rock salt ZnO with Hf on 4.17% of the cation sites and compensating vacancies on 4.17% of the cation sites, stress-free, one quasi-random Zn44Hf2O48 cell | r²SCAN+rVV10 (remark: not checked against measurements) | cell parameter a 4.262 Å
Sc-doped rocksalt Zn$_{0.67}$Mg$_{0.33}$O with Sc on 4.17% of cation sites and charge-compensating cation vacancies on 2.08%, zero stress, one Zn$_{29}$Mg$_{16}$Sc$_{2}$O$_{48}$ special quasirandom structure (SQS) | r²SCAN+rVV10 (remark: not checked against measurements) | cell parameter a 4.243 Å
rock-salt Al$_{0.67}$Sc$_{0.33}$N co-doped with 8.33 at.% Zn and 8.33 at.% Si (cation basis), zero stress, one Al$_{24}$Sc$_{16}$Si$_{4}$Zn$_{4}$N$_{48}$ special quasirandom structure (SQS) | PBEsol (remark: not checked against measurements) | cell parameter a 4.220 Å
Ca/Zr co-substituted GaN in the layered hexagonal phase, kept flat, with cation-site fractions of 16.7% and 16.7%, respectively, epitaxially strained to the (0001) plane of the wurtzite phase at -2% biaxial strain, single Ga$_{32}$Ca$_{8}$Zr$_{8}$N$_{48}$ SQS | r²SCAN+rVV10 (remark: not checked against measurements) | cell parameter a 3.288 Å | c 5.413 Å
LaLuO$_{3}$ perovskite, (111) film, -2% epitaxial strain, P21/c structure, pseudocubic cell with a ≤ b ≤ c | LDA (remark: not checked against measurements) | lattice parameter along the a axis 4.046 Å | cell length b 4.099 Å | lattice constant c 4.099 Å | V$_{f}$.u. 67.89 Å^3 | average cation–anion–cation bond angle between linked octahedra 142.6 ° | largest departure of a unit-cell angle from 90° 2.1 °
polar orthorhombic (Pca21) ZrO$_{2}$ with S on 1.56% of the anion sites, relaxed lattice, Zr$_{32}$O$_{63}$S simulation cell | r²SCAN+rVV10 (remark: not checked against measurements) | cell parameter a 5.288 Å | b-axis length 5.079 Å | c 5.090 Å
Ruddlesden-Popper Sr$_{5}$Ti$_{4}$O$_{13}$ supercell (2 f.u.) containing 2 La on the Sr sublattice and 2 Al on the Ti sublattice, most stable ordering found, fully relaxed to zero stress, space group P$\bar{1}$, a ≤ b in the undistorted Ruddlesden-Popper cell | PBEsol (remark: not checked against measurements; its symmetry isn't settled) | lattice parameter along the a axis 3.859 Å | cell length b 3.860 Å | lattice constant c 35.610 Å | V$_{f}$.u. 265.25 Å^3 | average cation–anion–cation bond angle between linked octahedra 172.6 ° | largest departure of a unit-cell angle from 90° 0.1 °
Sr/Zr co-substituted GaN in the layered hexagonal phase, kept flat, with cation-site fractions of 4.17% and 4.17%, respectively, zero stress, one Ga$_{44}$Sr$_{2}$Zr$_{2}$N$_{48}$ special quasirandom structure (SQS) | PBEsol (remark: not checked against measurements) | cell parameter a 3.367 Å | c 4.726 Å
perovskite BaTiO$_{3}$:Ca,Hf (1 Ca_Ba + 1 Hf_Ti per 8 f.u.), one quasi-random supercell, stress: none, space group: R3m, pseudocubic axes: a ≤ b ≤ c | PBEsol (remark: not checked against measurements) | lattice parameter along the a axis 4.001 Å | cell length b 4.001 Å | lattice constant c 4.001 Å | V$_{f}$.u. 64.03 Å^3 | average cation–anion–cation bond angle between linked octahedra 172.4 ° | largest departure of a unit-cell angle from 90° 0.2 °
Hf/C co-substituted zinc-blende AlN with cation-site Hf and anion-site C fractions of 2.08% and 2.08% respectively, zero stress, one Al$_{47}$HfCN$_{47}$ special quasirandom structure (SQS) | PBEsol (remark: not checked against measurements) | cell parameter a 4.392 Å
layered hexagonal phase of Al$_{0.67}$Sc$_{0.33}$N with an yttrium cation fraction of 16.7%, constrained to stay flat, epitaxially strained to the (0001) plane of the wurtzite phase at +3% biaxial strain, single Al$_{24}$Sc$_{16}$Y$_{8}$N$_{48}$ SQS | r2SCAN (remark: not checked against measurements) | cell parameter a 3.506 Å | c 4.532 Å
polar Pca2₁ HfO$_{2}$ with cation-site fractions of 6.25% Sc and 6.25% P, zero stress, one Hf$_{28}$Sc$_{2}$P$_{2}$O$_{64}$ special quasirandom structure (SQS) | r2SCAN (remark: not checked against measurements) | cell parameter a 5.292 Å | b-axis length 5.013 Å | c 5.056 Å